Computed values

SCAN gives CaMgOS in No. 47 an electron effective mass m* of 0.29 m_0.
DFT (PBE) gives Ca₂HfO₄ in No. 55 an electron effective mass m* of 0.66 m_0.
DFT (r2SCAN) gives In₂AlAs₃ in No. 6 an electron effective mass m* of 0.06 m_0.
DFT (PBE) predicts that Ca₂WMoO₈ in No. 5 (-1.2% uniaxial strain along [010]) (remark: doubtful) has an electron effective mass m* of 4.69 m_0.
rev-vdW-DF2 gives W₄S₄Se₃Te in No. 6 (remark: doubtful) an electron effective mass m* of 0.49 m_0.
DFT (r2SCAN) gives NaAg₇O₄ in No. 166 (on the lattice of CuAg7O4) an electron effective mass m* of 0.86 m_0.
GLLB-SC predicts that PbSi₅C₆ in No. 156 has an electron effective mass m* of 0.48 m_0.
DFT (PBEsol) predicts that 27R-SiC (-0.5% biaxial strain in the (0001) plane) has an electron effective mass m* of 0.39 m_0. Measurements on unstrained SiC (α, wurtzite, P63mc) find an electron mass of 0.6 m_e.
DFT (PBE) gives BaNCTeCl in No. 11 (-2.4% biaxial strain in the (100) plane) an electron effective mass m* of 1.59 m_0.
DFT (PBEsol) predicts that YGaAlN₃ in No. 12 has an electron effective mass m* of 0.50 m_0.
DFT (PBEsol) predicts that Sc₂GeSnO₇ in No. 8 has an electron effective mass m* of 0.50 m_0.
PBE+D3(BJ) gives NaLiS2 in P3m1 (remark: doubtful: the differences between the cells may be largely numerical noise or rounding) an electron effective mass m* of 0.52 m_0.
DFT (PBE) gives Mg₂GeSnO₆ in No. 9 an electron effective mass m* of 0.35 m_0.
DFT (PBEsol) predicts that Ba₂AlTaO₆ in No. 123 (+1.8% shear strain between [100] and [001]) has an electron effective mass m* of 0.40 m_0.
PBEsol+D3(BJ) predicts that 2H-AgAlO₂ (+0.5% biaxial strain in the (0001) plane) has an electron effective mass m* of 0.50 m_0.
PBE+D3(BJ) predicts that SnO2 in P63/mmc has an electron effective mass m* of 0.26 m_0. When SnO2 (P42/mnm) is measured, the electron mass is 0.3 m_e (density-of-states).
r2SCAN+D3(BJ) predicts that TlGaS₂ in No. 187 has an electron effective mass m* of 0.15 m_0.
DFT (PBEsol) predicts that PbBi₂ZrO₆ in No. 155 has an electron effective mass m* of 3.02 m_0.
DFT (PBEsol) predicts that TiSiC2 in P3m1 has an electron effective mass m* of 0.26 m_0.
DFT (PBEsol) predicts that GaAl₃O₆ in No. 146 (+1.5% biaxial strain in the (11-20) plane) has an electron effective mass m* of 0.36 m_0.
DFT (LDA) predicts that La₂GaAlO₆ in No. 12 (+1% biaxial strain in the (001) plane, other dimensions held) has an electron effective mass m* of 0.68 m_0.
DFT (LDA) gives AlCl₃ in No. 12 (at 4 GPa) an electron effective mass m* of 0.73 m_0.
DFT (PBEsol) predicts that CaPbHf₂O₆ in No. 38 has an electron effective mass m* of 0.75 m_0.
DFT (PBEsol) predicts that NaLaTi₂O₆ in No. 121 (at 4 GPa) (remark: doubtful) has an electron effective mass m* of 0.68 m_0.
DFT (LDA) predicts that LiAlO₂ in No. 92 has an electron effective mass m* of 0.48 m_0.
DFT (PBE) gives LaLuAl₂O₆ in No. 155 (remark: doubtful) an electron effective mass m* of 1.82 m_0.
RPBE gives CdHgBeTe₃ in No. 156 (+1.5% uniaxial strain along [1-100], other dimensions held) an electron effective mass m* of 0.07 m_0.
DFT (r2SCAN) predicts that LaAlO₃ in No. 156 has an electron effective mass m* of 0.60 m_0.
DFT (PBEsol) predicts that Na₃LiS₄ in No. 164 (-2.4% biaxial strain in the (0001) plane) (remark: doubtful) has an electron effective mass m* of 0.50 m_0.
PBE+D3(BJ) gives alpha-HgS (-2% biaxial strain in the (0001) plane) an electron effective mass m* of 0.69 m_0. Experiment gives unstrained HgS (sphalerite, F-43m) an electron mass of 0.045 m_e.
DFT (r2SCAN) predicts that BaSrZr₂O₆ in No. 225 has an electron effective mass m* of 0.51 m_0.
DFT (LDA) gives Cu₂AlGaS₄ in No. 82 (-1% biaxial strain in the (001) plane) an electron effective mass m* of 0.16 m_0.